DFT results

aqueous cleavage of the Si-As bond of SiH2(OH)-AsH2 (a cluster model of arsenic-doped silicon) by HF2⁻ with NH4⁺, 3 further explicit waters, etchant at 1 mol/L, its parts already together, associative path / r2SCAN-D4/SMD//B3LYP-D4 (remark: this method missed its lab check; the change with temperature is unreliable) / log10 of the Eyring rate constant per bond (s⁻¹) at 80 °C and 1 M preassociated etchant 4.8